- HfTi₃N₄ in I4/mmm, B_N (next to 1 Hf and 5 Ti), substituted fraction x = 1/16: GGA-PBEsol DOS near E_F (about ±0.4 eV) 0.389 states/eV per atom
- TiCu₂(010) in Cmcm, slab thickness = 11.3 Å: r²SCAN DOS near E_F (about ±0.4 eV) 0.615 states/eV per atom
- Ta₉VMo₆ in P4mm, pair in the middle configuration: LDA DOS near E_F (about ±0.4 eV) 0.917 states/eV per atom
- Hf₈C₃N₃ in P1̄: MS1 DOS near E_F (about ±0.4 eV) 0.432 states/eV per atom
- Ag₂Cu₃ in P4/nmm: r2SCAN+rVV10 DOS near E_F (about ±0.4 eV) 0.283 states/eV per atom
- Li₃SrNb₄O₁₂ in Im3̄, neutral V_O, periodic cell with 40 atoms: r2SCAN+rVV10 DOS near E_F (about ±0.4 eV) 0.195 states/eV per atom
- SrRh₂SiGe in I4mm, neutral V_Si, periodic cell with 25 atoms: HSE DOS near E_F (about ±0.4 eV) 0.310 states/eV per atom
- Sc₃Zr₅N₈ in R3̄m, neutral V_N (next to 2 Sc and 4 Zr), periodic cell with 32 atoms: HSEsol DOS near E_F (about ±0.4 eV) 0.207 states/eV per atom
- SnGe11Si4 in P1, neutral Ge vacancy (site 11 of 11), 32-atom cell: r2SCAN-L DOS near E_F (about ±0.4 eV) 0.189 states/eV per atom
- SrYSb in I4/mmm: WC DOS near E_F (about ±0.4 eV) 1.020 states/eV per atom
- Co₃Si in P6₃/mmc: r2SCAN-L DOS near E_F (about ±0.4 eV) 1.248 states/eV per atom
- FePtCu in Imm2, neutral Pt vacancy, 27-atom cell: r²SCAN DOS near E_F (about ±0.4 eV) 0.496 states/eV per atom, spin polarization near the Fermi level -43.36 %, total magnetization of the cell 31.34 μ_B, largest single-site spin moment (m_max) 3.299 μ_B
- La₂Ir₄RhGe₃ in C222, Ag_Ir (site 1 of 3), substituted fraction x = 1/12: r²SCAN DOS near E_F (about ±0.4 eV) 0.594 states/eV per atom
- Zr₅Sn₃C in P6₃/mcm, Pb_Sn, substituted fraction x = 1/12: r²SCAN DOS near E_F (about ±0.4 eV) 0.521 states/eV per atom
- RuPtNi₂ in P4/mmm, Au_Pt, substituted fraction x = 1/8: vdW-DF-cx DOS near E_F (about ±0.4 eV) 1.287 states/eV per atom
- TiNb₁₅ in Pm3̄m, neutral V_Nb (site 1 of 4), periodic cell with 32 atoms: r2SCAN+SOC DOS near E_F (about ±0.4 eV) 1.259 states/eV per atom
- Zr3PtCu2Al3 in P31m, neutral Pt-on-Al antisite, 27-atom cell: r2SCAN+SOC DOS near E_F (about ±0.4 eV) 0.600 states/eV per atom
- Mg₂MnAu₉ in P4/mmm, neutral V_Au (site 4 of 4), periodic cell with 24 atoms: r²SCAN DOS near E_F (about ±0.4 eV) 0.297 states/eV per atom, spin polarization near the Fermi level -9.54 %, total magnetization of the cell 9.42 μ_B, largest single-site spin moment (m_max) 4.513 μ_B
- HfTaNb₂Ni₄Si₈ in I4mm: EV93 DOS near E_F (about ±0.4 eV) 0.538 states/eV per atom, spin polarization near the Fermi level -7.92 %, largest single-site spin moment (m_max) 0.297 μ_B
- W2MoAl in Ama2, Fe substituting for Mo, 1 in 8: GGA-PBEsol DOS near E_F (about ±0.4 eV) 0.474 states/eV per atom
- PtCu3 in Pm-3m, Mo substituting for Pt, 1 in 8: LDA DOS near E_F (about ±0.4 eV) 0.517 states/eV per atom
- Ca₄MnCoTa₂O₁₂ in P1̄: LDA DOS near E_F (about ±0.4 eV) 0.280 states/eV per atom, spin polarization near the Fermi level -49.22 %, largest single-site spin moment (m_max) 2.749 μ_B
- RbAmCO₅ in P6₃/mmc, neutral V_C, periodic cell with 48 atoms: N12 (remark: doubtful) DOS near E_F (about ±0.4 eV) 0.318 states/eV per atom, spin polarization near the Fermi level 98.49 %
- Ba₂MgRuO₆ in Fm3̄m: GGA-PBEsol (remark: not the ground state) DOS near E_F (about ±0.4 eV) 0.422 states/eV per atom, spin polarization near the Fermi level 50.88 %, largest single-site spin moment (m_max) 0.969 μ_B
- 4Ha-TaSe₂: r2SCAN+D3(BJ)-ATM DOS near E_F (about ±0.4 eV) 0.636 states/eV per atom
- Sc₄Pt₂PdAg in R3̄m, neutral Pt_Pd, periodic cell with 32 atoms: HSE DOS near E_F (about ±0.4 eV) 0.492 states/eV per atom
- In₂Al₂N₃As in Pm, neutral Al_In (site 2 of 4), periodic cell with 32 atoms: r²SCAN DOS near E_F (about ±0.4 eV) 0.105 states/eV per atom
- Rh₅CuAl₆ in Immm: HSE DOS near E_F (about ±0.4 eV) 0.238 states/eV per atom
- BaNi₂Sn₂O₇ in I4/mmm, neutral V_Sn, periodic cell with 24 atoms: r²SCAN (remark: not the ground state) DOS near E_F (about ±0.4 eV) 0.312 states/eV per atom, spin polarization near the Fermi level 8.44 %, total magnetization of the cell 4.264 μ_B, largest single-site spin moment (m_max) 1.057 μ_B
- IrInO4 in P21/c, N substituting for O (next to 2 In and 1 Ir), 1 in 16: r²SCAN DOS near E_F (about ±0.4 eV) 0.494 states/eV per atom
- InAlPSb in P3m1, Bi_Sb, 25% Bi-doped: HSE DOS near E_F (about ±0.4 eV) 0.046 states/eV per atom
- W₂Al₅ in P4/mbm: vdW-DF-cx DOS near E_F (about ±0.4 eV) 0.441 states/eV per atom